Task: estimate the DFT-PBEsol result for orthorhombic AsIn₃Sb₂ (Imm2).
Answer: a-axis length 4.500 Å, lattice parameter b 13.49 Å, c-axis length 6.343 Å, volumetric mass density 5.717 g/cm^3, average nearest-neighbor distance 2.695 Å and minimum distance between any two atoms 2.634 Å

Q: What does SevenNet-l3i5 (machine-learned potential) give for monoclinic O₈Pb₂SiSn (P2)?
A: The θD from the mean sound velocity is 380.4 K.

Task: estimate the DFT-PBEsol result for a (111)-oriented slab of Au (approximately 7 Å thick, with Ag on the outermost Au sites).
Answer: density of electronic states g(E) within roughly 0.2 eV on either side of the Fermi level 0.315 states/eV per atom

Task: estimate the DFT-r2SCAN result for a fluorine atom occupying an oxygen lattice site in rhombohedral Hf₃O (R3̄c) (1 out of 8).
Answer: substitution energy 2.2 eV

Task: estimate the DFT-PBE result for monoclinic HfN₈Zr₇ (C2/m).
Answer: density of electronic states g(E) within roughly 0.4 eV on either side of the Fermi level 0.349 states/eV per atom

Q: What does DFT-PBEsol give for a neutral Cu interstitial in ScAlN2 (P3m1) (36-atom cell)?
A: The maximum displacement of a host atom from its unrelaxed position is 0.212 Å.

Q: What does DFT-PBEsol give for a neutral vacancy on the magnesium sublattice in spinel Cr₂MgO₄ (28-atom supercell, referenced to the pure elements) (remark: not the ground state)?
A: The formation energy E_f is 4.5 eV.

Task: estimate the DFT-PBE result for YNi3Rh2 (P6/mmm).
Answer: theoretical bandgap 0.0 eV

Measurements on undoped NaF (NaCl structure, Fm-3m) find a band gap of 11.6 eV.
Task: estimate the mBJ result for Zn substituting for Na in rock-salt NaF (Fm-3m) (1 in 16).
Answer: theoretical largest Eg near the Fermi energy 5.756 eV and theoretical energy separation between the highest filled and lowest empty states 3.477 eV

Task: estimate the DFT-PBEsol result for a neutral Ga vacancy in GaAl3As3Sb (R3m) (32-atom cell, from the pure elements).
Answer: formation energy E_f 2.9 eV

As measured, bulk GaSb (zinc-blende, F-43m) has a band gap of 0.68 eV (direct).
Task: estimate the PW91 result for a GaSb-I(1 1 0) slab (8.8 Å thick layer).
Answer: theoretical smallest direct gap 0.915 eV

Task: estimate the DFT-PBEsol result for an antimony atom occupying a selenium lattice site in a sheet of In₂SSe (25% Sb-doped).
Answer: theoretical largest Eg near the Fermi energy 1.008 eV and theoretical energy separation between the highest filled and lowest empty states 0.000 eV

Q: What does DFT-r2SCAN give for a zinc atom occupying an aluminum lattice site (14-fold site) in monoclinic Al₃Cu₂Ir (C2/m) (1 out of 12)?
A: The density of electronic states g(E) within roughly 0.4 eV on either side of the Fermi level is 0.223 states/eV per atom.

Q: What does DFT-PBEsol give for orthorhombic Ge₃O₈Si (Cmmm)?
A: The theoretical largest Eg near the Fermi energy is 1.798 eV and the theoretical energy separation between the highest filled and lowest empty states is 1.798 eV.

Q: What does PET-OMat-S+D3(BJ) (machine-learned potential) give for an orthorhombic GeO₄Sn(0 1 0) slab (Cmmm) (10.0 Å thick layer)?
A: The surface energy per unit area is 1.4 J m-2.

Task: estimate the r2SCAN+rVV10 result for a cubic Sn₃Y(1 1 1) slab (Pm3̄m) (10.6 Å thick layer) (remark: doubtful).
Answer: density of electronic states g(E) within roughly 0.2 eV on either side of the Fermi level 0.548 states/eV per atom

Q: What does DFT (LDA) give for the (11-20) surface of TaNbC2 (P-6m2) (7.3 Å film)?
A: The work function is 4.4 eV.

Q: What does DFT-PBEsol give for a phosphorus atom occupying a selenium lattice site (next to 3 Mg and 1 Zn) in rhombohedral MgSe₂Zn (R3m) (12.5% P-doped)?
A: The a-axis length is 4.044 Å, the c-axis length is 20.34 Å, the average bond length at the dopant site (4 nearest neighbors) is 2.440 Å and the volume change per atom is -0.965 %.

Q: What does DFT-PBE give for rhombohedral InPb (R3̄m)?
A: The density of electronic states g(E) within roughly 0.2 eV on either side of the Fermi level is 0.469 states/eV per atom and the average band velocity magnitude at EF is 11.48 10⁵ m/s.

Q: What does MACE-MPA-0 (machine-learned potential) give for RuPd2NiGe2 (P-4m2) (remark: without LO-TO splitting)?
A: The highest Γ-point phonon frequency is 259 1/cm.

Q: What does DFT-r2SCAN give for Ni2SbPS6 (P31m)?
A: The max. atomic spin moment ms is 0.861 Bohr magnetons.

Q: What does PBE+D3(BJ) give for trigonal Li₂Na₂SSe₃ (P3m1)?
A: The harmonic mean of the directional hole effective masses is 1.312 m_0.

Q: What does WC give for a hafnium atom occupying a titanium lattice site in hexagonal B₄CrTi (P6/mmm) (1 out of 4) (remark: doubtful: it includes the strain energy of another functional's geometry)?
A: The substitution energy is 0.5 eV.

Task: estimate the DFT-r2SCAN result for tetragonal GeMoSi₇W₃ (I4mm).
Answer: density of electronic states g(E) within roughly 0.4 eV on either side of the Fermi level 0.118 states/eV per atom

Task: estimate the DFT (LDA) result for B2 AlRh.
Answer: density of electronic states g(E) within roughly 0.2 eV on either side of the Fermi level 0.289 states/eV per atom

Q: What does DFT-PBE give for a substitutional lithium dopant in a sheet of C (2.08% Li-doped) (remark: doubtful: the moment doesn't fit the electron count, so bands are partly filled on this k-mesh)?
A: The theoretical energy separation between the highest filled and lowest empty states is 0.000 eV.

Q: What does MEAM (force field) give for the (111) surface of fluorite-type PtAl2 (Fm-3m) (10.2 Å film)?
A: The surface energy per unit area is 0.6 J m-2.

Q: What does PBE+D3(BJ) give for a bromine atom occupying a sulfur lattice site (site 2 of 2) in orthorhombic AlPS₄ (P222) (1 out of 16)?
A: The a-axis length is 5.768 Å, the lattice parameter b is 5.660 Å, the c-axis length is 9.309 Å, the average bond length at the dopant site (2 nearest neighbors) is 2.717 Å and the volume change per atom is 3.420 %.

Task: estimate the DFT-PBEsol result for a hexagonal CoGe₂IrMn₂(112̄0) slab (P6̄m2) (4.1 Å thick layer).
Answer: surface energy per unit area 1.7 J m-2

Task: estimate the DFT-PBEsol result for a neutral vacancy on the magnesium sublattice in rhombohedral MgO₆Si₂Zn (R3) (simulation box of 40 atoms).
Answer: mean outward displacement of first-shell atoms from the defect site 0.065 Å and maximum displacement of a host atom from its unrelaxed position 0.236 Å

Q: What does PW91 give for Si-I?
A: The highest Γ-point phonon frequency of the simulation cell is 503.5 1/cm.

Task: estimate the DFT-r2SCAN result for trigonal AsGaInN (P3m1).
Answer: density of electronic states g(E) within roughly 0.2 eV on either side of the Fermi level 0.081 states/eV per atom